Simulation summary

1. amorphous indium-arsenic-sulfur (15 at.% In, 27 at.% As and 58 at.% S): r2SCAN+rVV10 (remark: a learned potential made the glass) density 3.68 g/cm3
2. amorphous tin-germanium-tellurium-selenium (13 at.% Sn, 41 at.% Ge, 19 at.% Te and 27 at.% Se): r2SCAN+rVV10 (remark: a learned potential made the glass) density 5.357 g/cm3, Young's modulus (Y) 31.662 GPa, CN_avg 3.093, average bond length 2.650 Å, ΔE$_{form}$ -0.082 eV atom⁻¹
3. amorphous Al$_{20.6}$Zr$_{14.3}$Hf$_{1.8}$O$_{63.2}$: r2SCAN+rVV10 (remark: a learned potential made the glass) density 4.53 g/cm3
4. amorphous germanium-arsenic-selenium (5 at.% Ge, 11 at.% As and 84 at.% Se): r2SCAN+rVV10 (remark: a learned potential made the glass) density 4.284 g/cm3, Young's modulus (Y) 13.182 GPa, CN_avg 2.213, average bond length 2.385 Å, ΔE$_{form}$ 0.015 eV atom⁻¹
5. amorphous germanium-arsenic-selenium (6 at.% Ge, 19 at.% As and 75 at.% Se): a learned potential density 4.131 g/cm3, number density of atoms 31.967 atoms/nm³, ⟨CN⟩ 2.313
6. amorphous iron-niobium-germanium-boron (69 at.% Fe, 7 at.% Nb, 6 at.% Ge and 18 at.% B): DFT-r2SCAN (remark: a learned potential made the glass) density 7.530 g/cm3, CN_avg 12.025, average bond length 2.513 Å, ΔE$_{form}$ 0.012 eV atom⁻¹
7. SiBON glass (33.4 at.% Si, 8.3 at.% B, 16.3 at.% O and 42 at.% N): r2SCAN+rVV10 (remark: a learned potential made the glass) density 2.78 g/cm3
8. amorphous germanium-antimony-selenium-sulfur (5 at.% Ge, 27 at.% Sb, 18 at.% Se and 50 at.% S): r2SCAN+rVV10 (remark: a learned potential made the glass) density 4.00 g/cm3
9. amorphous Zr$_{11.1}$Ti$_{10}$Al$_{8.2}$Lu$_{6.4}$O$_{64.2}$: r2SCAN+rVV10 (remark: a learned potential made the glass) density 5.265 g/cm3, Young's modulus (Y) 125.909 GPa, average coordination number of the cations 5.724, average bond length 2.039 Å, ΔE$_{form}$ -3.481 eV atom⁻¹
10. amorphous W$_{5}$SiB$_{4}$: DFT-r2SCAN (remark: a learned potential made the glass) density 13.9 g/cm3
11. amorphous Hf$_{18.5}$Zr$_{7.5}$Ta$_{4.9}$Si$_{1.6}$O$_{67.5}$: r2SCAN+rVV10 (remark: a learned potential made the glass) density 8.10 g/cm3
12. amorphous germanium-silicon-selenium (39 at.% Ge, 17 at.% Si and 44 at.% Se): r2SCAN+rVV10 (remark: a learned potential made the glass) density 4.27 g/cm3
13. amorphous iron-hafnium-boron (59 at.% Fe, 9 at.% Hf and 32 at.% B): DFT-r2SCAN (remark: a learned potential made the glass) density 8.29 g/cm3
14. amorphous Zr41Ti34Ni25: DFT-r2SCAN (remark: a learned potential made the glass) density 6.349 g/cm3, CN_avg 12.32, average bond length 2.936 Å, ΔE$_{form}$ -0.102 eV atom⁻¹
15. amorphous Zn$_{20.5}$Sn$_{15.6}$Ga$_{4.9}$O$_{59}$: r2SCAN+rVV10 (remark: a learned potential made the glass) density 6.10 g/cm3
16. amorphous Al$_{19}$Ge$_{17.5}$O$_{63.5}$: r2SCAN+rVV10 (remark: a learned potential made the glass) density 3.751 g/cm3, Young's modulus (Y) 96.745 GPa, average coordination number of the cations 4.484, average bond length 1.796 Å, ΔE$_{form}$ -2.409 eV atom⁻¹
17. amorphous Ba31Ti10Te59 oxide: r2SCAN+rVV10 (remark: a learned potential made the glass) density 5.229 g/cm3, Young's modulus (Y) 36.524 GPa, average coordination number of the cations 5.170, average bond length 2.340 Å, ΔE$_{form}$ -1.950 eV atom⁻¹
18. amorphous indium-germanium-tellurium (19 at.% In, 49 at.% Ge and 32 at.% Te): r2SCAN+rVV10 (remark: a learned potential made the glass) density 5.72 g/cm3
19. amorphous In$_{27.7}$Hf$_{10.2}$O$_{62}$: r2SCAN+rVV10 (remark: a learned potential made the glass) density 7.637 g/cm3, Young's modulus (Y) 112.839 GPa, average coordination number of the cations 5.804, average bond length 2.143 Å, ΔE$_{form}$ -2.354 eV atom⁻¹
20. amorphous germanium-tellurium-selenium (40 at.% Ge, 22 at.% Te and 38 at.% Se): r2SCAN+rVV10 (remark: a learned potential made the glass) density 4.84 g/cm3
21. amorphous iron-hafnium-boron (75 at.% Fe, 10 at.% Hf and 15 at.% B): DFT-r2SCAN (remark: a learned potential made the glass) density 8.60 g/cm3
22. amorphous Ca$_{22.6}$Si$_{22.6}$O$_{28.5}$N$_{26.3}$: r2SCAN+rVV10 (remark: a learned potential made the glass) density 2.993 g/cm3, Young's modulus (Y) 107.478 GPa, average coordination number of the cations 5.022, average bond length 2.145 Å, ΔE$_{form}$ -2.284 eV atom⁻¹
23. amorphous Zr$_{19.1}$Hf$_{7.8}$La$_{4.4}$Si$_{2.7}$O$_{65.9}$: r2SCAN+rVV10 (remark: a learned potential made the glass) density 6.23 g/cm3
24. amorphous Al$_{22.6}$Si$_{14.5}$O$_{62.9}$: r2SCAN+rVV10 (remark: a learned potential made the glass) density 2.75 g/cm3
25. amorphous indium-selenium (13 at.% In and 87 at.% Se): r2SCAN+rVV10 (remark: a learned potential made the glass) density 4.666 g/cm3, Young's modulus (Y) 16.414 GPa, CN_avg 2.522, average bond length 2.512 Å, ΔE$_{form}$ -0.100 eV atom⁻¹
26. amorphous Sn64Ga27Mg9 oxide: r2SCAN+rVV10 (remark: a learned potential made the glass) density 6.06 g/cm3
27. Ti-doped SiO2 glass (9 cation % Ti): r2SCAN+rVV10 (remark: a learned potential made the glass) density 2.34 g/cm3
28. silicon aluminum magnesium oxide glass (Al/(Si+Al+Mg) = 0.36, Mg/(Si+Al+Mg) = 0.08): r2SCAN+rVV10 (remark: a learned potential made the glass) density 2.58 g/cm3
29. amorphous iron-cobalt-boron-carbon (50 at.% Fe, 31 at.% Co, 13 at.% B and 6 at.% C): DFT-r2SCAN (remark: a learned potential made the glass) density 7.737 g/cm3, CN_avg 12.08, average bond length 2.458 Å, ΔE$_{form}$ 0.075 eV atom⁻¹
30. amorphous Si$_{19.2}$Al$_{10.3}$P$_{4.8}$O$_{65.8}$: r2SCAN+rVV10 (remark: a learned potential made the glass) density 2.347 g/cm3, Young's modulus (Y) 72.453 GPa, average coordination number of the cations 4.039, average bond length 1.648 Å, ΔE$_{form}$ -2.931 eV atom⁻¹
31. amorphous Ta$_{16}$Ti$_{6.4}$Ge$_{6.1}$Hf$_{2.1}$O$_{69.3}$: r2SCAN+rVV10 (remark: a learned potential made the glass) density 6.28 g/cm3
32. amorphous nickel-zirconium-titanium (64 at.% Ni, 19 at.% Zr and 17 at.% Ti): DFT-r2SCAN (remark: a learned potential made the glass; some cells are partly ordered) density 7.67 g/cm3